{"formula": "InGaZnO4 with an amorphous structure", "case": "Zn atom (bonded to 5 O at 1.97 to 2.29 Å), defect-free, melt-quenched sample 3", "xc": "HSE06 on r²SCAN geometries", "remark": "such values missed their lab check; a learned potential made the glass", "⁶⁷Zn NMR quadrupolar coupling parameter C_Q [MHz]": -15.0}